Ag4RhNi intermetallic in I422; PBEsol+SOC; net magnetization: 0.2 μ_B/atom
VPbO2 (vanadium lead oxide) in R-3m, +1% [11-20] uniaxial strain; HSE06; net magnetization: 0.5 μ_B/atom
GdIr2Si2 in I4/mmm, +1% biaxial strain in the (001) plane; LDA+U; net magnetization: 0.0 μ_B/atom
K2BiRuO6 (potassium bismuth ruthenium oxide) in Fm-3m; TM; net magnetization: 0.1 μ_B/atom
Sr2MnSeO6 in I4/m; r²SCAN (remark: not the ground state); net magnetization: 0.3 μ_B/atom
VPt intermetallic in Pm-3m; r²SCAN; net magnetization: 1.3 μ_B/atom
MnZnGe (manganese zinc germanide) in I4/mmm; HSE06; net magnetization: 1.3 μ_B/atom
Fe3Co4Ge in P4/mmm, at 8 GPa; LDA (VWN); net magnetization: 1.7 μ_B/atom